Computed values

- intermetallic Ca₄Mg₃ in R-3, neutral native Ca interstitial, Ca-rich environment, 28 atoms per supercell: DFT-PBEsol energy of formation 1.37 eV
- CaGa₂O₄ (calcium gallate) in Fd-3m, neutral missing Ca atom, 28-atom supercell, referenced to the pure elements: MACE-MPA-0 (machine-learned potential) energy of formation 7.84 eV
- hafnium iridium germanide HfIrGe in P6₃mc, neutral missing Hf atom, 36-atom supercell, referenced to the pure elements: BEEF-vdW (remark: doubtful: it includes the strain energy of another functional's geometry) energy of formation 2.93 eV
- HfNbO4 in P-421m, neutral O vacancy (next to 2 Hf and 1 Nb), 24-atom cell, from the pure elements: DFT-r2SCAN (remark: doubtful) energy of formation 6.30 eV
- intermetallic CaAg₂Cu₉ in C2/m, neutral missing Cu atom (site 3 of 3), 36-atom supercell, referenced to the pure elements: DFT-HSE06 (remark: doubtful: it includes the strain energy of another functional's geometry) energy of formation 0.86 eV
- yttrium silver hafnium sulfide YAgHfS₄ in Imma, neutral S on the Hf site, 28-atom supercell, referenced to the pure elements: DFT-PBEsol energy of formation 6.65 eV
- Ba3Ru2ZnO9 in P-3m1, neutral Ru vacancy, 30-atom cell, from the pure elements: r²SCAN-L (remark: doubtful: it includes the strain energy of another functional's geometry) energy of formation 6.24 eV
- intermetallic Zr₂Sn in I4/mcm, neutral missing Zr atom, Zr-rich environment, 24 atoms per supercell: PET-MAD-S 1.6 (machine-learned potential) energy of formation 3.28 eV
- tungsten molybdenum oxide WMo₂O₈, neutral W on the Mo site in a sheet, 33-atom supercell, referenced to the pure elements: optPBE-vdW (remark: doubtful: it includes the strain energy of another functional's geometry) energy of formation -0.14 eV
- TiMnIr2Co2Al2 in P-4m2, neutral Co-on-Ti antisite, 32-atom cell, from the pure elements: DFT-r2SCAN energy of formation 2.22 eV
- Zn₆STe₅ in Pm, neutral native Zn interstitial, 24-atom supercell, referenced to the pure elements: MACE-MPA-0+D3(BJ) (machine-learned potential) energy of formation 1.55 eV
- Cd2ZnSSe2 in P3m1, neutral Se vacancy (site 2 of 4), 36-atom cell, from the pure elements: DFT-PBEsol energy of formation 2.30 eV
- beta-CaB₂H₈ in P4₂/m, neutral native H interstitial, 44-atom supercell, referenced to the pure elements: DFT-PBEsol energy of formation 2.50 eV
- MgZn6Se5Te2 in R3m, neutral Se vacancy (site 1 of 5), 42-atom cell, from the pure elements: DFT-HSE06 energy of formation 3.84 eV
- Ge₅Te₆ in C2/m, neutral missing Ge atom (site 1 of 3), Ge-rich environment, 33 atoms per supercell: rVV10 energy of formation 1.01 eV
- yttrium platinum phosphide Y₂Pt₈P in Cm, neutral missing Pt atom (site 5 of 5), 33-atom supercell, referenced to the pure elements: SevenNet-0 (machine-learned potential) energy of formation 1.04 eV